Q: What does r²SCAN give for Mg3B4 (Immm)?
A: The formation energy from the elements is -0.06 eV per atom.

Q: What does r2SCAN+U give for monoclinic CaPbV2O8 (C2/m, monoclinic)?
A: The mass per unit volume is 4.47 g/cc and the energy relative to competing phases is 28 meV/atom.

Task: estimate the r²SCAN result for a hexagonal tungsten carbide(10-10) slab (P-6m2, hexagonal).
Answer: r²SCAN ΔE_ads(H) -1.55 eV

Q: What does r²SCAN give for Pb2InTe2I (Cmcm) (remark: without spin-orbit coupling)?
A: The calculated energy band gap is 0.50 eV.

Task: estimate the r²SCAN result for rhombohedral CaLa2Pd2 (R-3, rhombohedral).
Answer: net magnetization 0.00 μB per atom

Task: estimate the optB86b-vdW result for Cs2LiGaAs2 (Ibam).
Answer: mass per unit volume 4.73 g/cc and energy relative to competing phases -41 meV/atom

Q: What does r2SCAN+U give for rocksalt manganese(II) oxide (Fm-3m, cubic)?
A: The net magnetization is 0.00 μB per atom.

Task: estimate the HSE06 result for Ba3HfO5 (I4/mcm).
Answer: average volume per atom 18.7 Å^3/atom

Q: What does r2SCAN+rVV10 give for Mg5Zn2As2Te4 (P-3m1)?
A: The formation energy from the elements is -0.78 eV per atom.

Task: estimate the r²SCAN result for tetragonal Ni5SnSi (P4/mmm, tetragonal).
Answer: average volume per atom 12.3 Å^3/atom

Task: estimate the r²SCAN result for rhombohedral CoMn2V3O8 (R-3m, rhombohedral).
Answer: modulus of rigidity 48 GPa and elastic modulus (E) 131 GPa

Q: What does r2SCAN+rVV10 give for monoclinic LiBiO2(OH)2 (C2/c, monoclinic)?
A: The mass per unit volume is 5.58 g/cc, the energy relative to competing phases is 22 meV/atom and the cohesive energy is 3.79 eV per atom.

Q: What does HSE06 give for triclinic Al2Si2O7 (P-1, triclinic)?
A: The calculated energy band gap is 7.02 eV.

Task: estimate the r2SCAN+rVV10 result for tetragonal Ba2CdZnTe4 (I-42m, tetragonal).
Answer: mass per unit volume 6.19 g/cc, energy relative to competing phases 55 meV/atom and cohesive energy 3.44 eV per atom

Task: estimate the r²SCAN result for tetragonal Ba3CrO5 (I4/mcm, tetragonal).
Answer: average volume per atom 17.3 Å^3/atom

Task: estimate the r2SCAN+U result for a tetragonal copper aluminate(110) slab (I41/amd, tetragonal).
Answer: surface energy σ 1.52 J/m2

Q: What does HSE06 give for tetragonal lutetium pyrogermanate?
A: The calculated smallest direct band-gap energy Eg,dir is 5.65 eV, the calculated band gap including spin-orbit coupling is 5.64 eV, the mass per unit volume is 7.24 g/cc and the energy relative to competing phases is -19 meV/atom.

Q: What does r²SCAN give for monoclinic La23TcO25(O2)11F (Pm, monoclinic)?
A: The modulus of rigidity is 49 GPa and the elastic modulus (E) is 130 GPa.

Task: estimate the r2SCAN+rVV10 result for a rhombohedral InGeTe(0001) slab (R-3m, rhombohedral).
Answer: valence band maximum below the vacuum level 5.35 eV

Task: estimate the r2SCAN+U result for rhombohedral Zn11Fe6Ti6O32 (R32, rhombohedral).
Answer: formation energy from the elements -2.23 eV per atom

Q: What does HSE06 give for triclinic TlAgMg3Te5 (P1, triclinic)?
A: The calculated smallest direct band-gap energy Eg,dir is 1.57 eV and the calculated band gap including spin-orbit coupling is 1.33 eV.

Q: What does r2SCAN+rVV10 give for TlW3Te3 (P63/m)?
A: The modulus of rigidity is 26 GPa and the elastic modulus (E) is 66 GPa.

Q: What does r²SCAN give for cubic ordered Sn0.0625Si0.9375 (F-43m, cubic)?
A: The formation energy from the elements is 0.05 eV per atom.

Q: What does r²SCAN give for hexagonal KNbTe2 (P63/mmc, hexagonal)?
A: The net magnetization is 0.00 μB per atom.

Q: What does HSE06+D3 give for NaGeP (R3m)?
A: The calculated smallest direct band-gap energy Eg,dir is 2.24 eV, the calculated band gap including spin-orbit coupling is 1.00 eV, the mass per unit volume is 3.40 g/cc and the energy relative to competing phases is 27 meV/atom.

Q: What does r²SCAN give for orthorhombic Ni3Pt7Si (Cmcm, orthorhombic) (remark: the magnetic order is undecided)?
A: The maximum magnetic moment on an individual atom is 1.08 Bohr magnetons, the volume magnetization μ0M is 0.00 T, the magnitude of the spin polarisation of the Fermi-level density of states is 0.00 % and the energy by which FM order is favored over the best competing order is -2 meV per magnetic atom.

Q: What does r²SCAN give for the (110) surface of KSc(CO3)2 (I-42d)?
A: The surface energy σ is 0.44 J/m2.

Task: estimate the r2SCANh result for ThGe (Fm-3m).
Answer: formation energy from the elements -0.97 eV per atom

Q: What does r2SCAN+rVV10 give for ZnSeCl (P-1)?
A: The formation energy from the elements is -0.87 eV per atom.

Task: estimate the HSE06 result for triclinic ZnIn10Al8SiP20 (P1, triclinic).
Answer: calculated energy band gap 2.28 eV

Q: What does HSE06 give for tetragonal AgPN2 (I-42d, tetragonal)?
A: The formation energy from the elements is -0.10 eV per atom.

Q: What does r2SCAN+rVV10 give for orthorhombic Cd2(OH)2ClF (Pmc21, orthorhombic)?
A: The mass per unit volume is 4.71 g/cc, the energy relative to competing phases is 34 meV/atom and the cohesive energy is 3.40 eV per atom.